According to transition-state theory on r2SCAN+rVV10 (no better than guessing on published processes), the initial uptake of bis(ethylcyclopentadienyl)ruthenium with no inhibitor on adsorbate-free Ta(110) against model SiOCH (methylated a-SiO2, 2.8 Si-bound CH3 and 1.4 OH per square nanometre) (under 10 Pa of precursor) (remark: this method missed its lab check on sticking probabilities; first steps on ideal surfaces, not a film's selectivity; one patch of a glass that a learned potential made; the slab may have a lower form; this approach missed its lab check on selectivity; uptake on SiOCH may be too high; uptake on Ta(110) may be too high) has a decadic logarithm of the uptake rate ratio r(Ta(110))/r(SiOCH) at 250 °C of 18.6 and a decadic logarithm of the uptake rate ratio r(Ta(110))/r(SiOCH) at 350 °C of 15.6.